Simulation summary

BEEF-vdW gives stannite Cu2CdSnSe4 in I-42m a calculated electronic band gap of 0.00 eV. In experiments on Cu2CdSnSe4 (I-42m), the band gap is 0.89 eV (tetragonal).